r²SCAN+U run on Am2TaVO6 in P21/c finished: worst-axis resistivity scaling figure of merit ρ0 × λ = 80.5 ×10⁻¹⁶ Ω m², transport spin polarization Pt = 100 %
r²SCAN run on Ti5Ta2FeCo2 in P4/mbm finished: Ta atomic magnetic moment μ(Ta) = 0.03 Bohr magnetons, Fe atomic magnetic moment μ(Fe) = 1.20 Bohr magnetons, Co atomic magnetic moment μ(Co) = 0.06 Bohr magnetons
r²SCAN run on Y2Pt4AlSi3 in P-4m2 finished: DOS(EF) (with SOC) = 0.47 per eV per atom, cohesive energy with SOC = 5.82 eV/atom
r²SCAN run on Zr3IrGa5 in No. 189 finished: density of states at the Fermi level = 0.33 per eV per atom
r²SCAN+rVV10 run on KPaS2 in No. 166 finished: nearest-neighbour Pa–S distance = 2.80 Å, nearest-neighbour K–S distance = 3.14 Å
r²SCAN run on BiInV2O8 in No. 164 finished: Bader volume averaged over Bi sites = 17.7 Å³, Bader volume averaged over In sites = 12.1 Å³, Bader volume averaged over V sites = 7.7 Å³, Bader volume averaged over O sites = 16.4 Å³
r²SCAN run on HfCo4Ru in No. 216 finished: saturation magnetization = 1.16 T, DOS spin polarization at EF = -51 %
r²SCAN run on Ba4BiIr3O12 in No. 12 finished: nearest-neighbour Ir–O distance = 1.92 Å, nearest-neighbour Bi–O distance = 2.23 Å, nearest-neighbour Ba–O distance = 2.68 Å
r²SCAN run on Ta4NiAs in No. 97 finished: Ta-5d N(EF) per eV per Ta atom = 0.57, Ni-3d N(EF) per eV per Ni atom = 0.47, As-4s N(EF) per eV per As atom = 0.008, As-4p N(EF) per eV per As atom = 0.049
r²SCAN run on Mn3Co3Si2 in No. 160 (remark: metallic, and in good metals electrons carry most of the heat) finished: electronic thermal conductivity at room temperature from the Wiedemann–Franz law (PBEsol) = 4.9 W/(m K), Pugh's ductility index (B/G) = 1.48, vl = 6.55 km s⁻¹, transverse acoustic velocity = 3.90 km s⁻¹, average acoustic velocity = 4.32 km s⁻¹, T_Debye = 574 K, lower limit of lattice thermal conductivity = 1.6 W/(m K)
r²SCAN run on BaRu2Ga3 in No. 63 finished: plasma energy = 2.83 eV, Fermi velocity vF (rms) = 3.32 ×10⁵ m/s, ρ0 × λ = 22.0 ×10⁻¹⁶ Ω m², minimum unscreened plasma frequency = 2.64 eV, maximum plasma energy ħω_p = 3.13 eV, ρλ product along the best axis = 17.2 ×10⁻¹⁶ Ω m²
r²SCAN run on Mg4AgGa3 in Pmma finished: 4d-projected electron count per Ag site in the occupied bands = 9.8, band center ε_4d − EF of occupied Ag states = -5.51 eV, 4s-projected electron count per Ga site in the occupied bands = 1.6, band center ε_4s − EF of occupied Ga states = -6.10 eV, 4p-projected electron count per Ga site in the occupied bands = 3.0, band center ε_4p − EF of occupied Ga states = -2.98 eV